Calculated properties

According to r2SCAN+rVV10, a slab model of the orthorhombic Pca21 HfO₂ (011) surface (free-standing, 8 cation layers) (bulk P along [001], 1 surface oxygen per face per 37 Å² cell replaced, each by 2 fluorine atoms) (remark: not checked against measurements; it may have no barrier to the lower form; only metastable) has a mean bond length in cation layer 1 (counted from the polarization's positive face) of 2.068 Å, a mean bond length in cation layer 2 (counted from the polarization's positive face) of 2.130 Å, a mean bond length in cation layer 3 (counted from the polarization's positive face) of 2.111 Å, a mean bond length in cation layer 4 (counted from the polarization's positive face) of 2.116 Å, a mean bond length in cation layer 5 (counted from the polarization's positive face) of 2.114 Å and a mean bond length in cation layer 6 (counted from the polarization's positive face) of 2.112 Å.

At the r2SCAN+rVV10 level, a freestanding ZrO₂ membrane with (011) faces and 3 cation layers, derived from the monoclinic P21/c polymorph (pristine surface) (remark: not checked against measurements) shows a mean bond length in cation layer 1 (counted from the face with the higher vacuum level) of 2.074 Å, a mean bond length in cation layer 2 (counted from the face with the higher vacuum level) of 2.109 Å and a mean bond length in cation layer 3 (counted from the face with the higher vacuum level) of 2.059 Å.

At the r2SCAN+rVV10 level, a Pbcn Hf₀.₅Zr₀.₅O₂ (111) slab in vacuum (5 cation layers) ((hkl) in the 4.9 × 5.7 × 5.2 Å cell setting, Hf/Zr ordered in alternate planes, in-plane εxx = εyy = +3%, no adsorbates) (remark: not checked against measurements; it may have no barrier to the lower form; only metastable) shows a mean bond length in cation layer 1 (counted from the polarization's positive face) of 2.060 Å, a mean bond length in cation layer 2 (counted from the polarization's positive face) of 2.104 Å, a mean bond length in cation layer 3 (counted from the polarization's positive face) of 2.104 Å, a mean bond length in cation layer 4 (counted from the polarization's positive face) of 2.103 Å and a mean bond length in cation layer 5 (counted from the polarization's positive face) of 2.056 Å.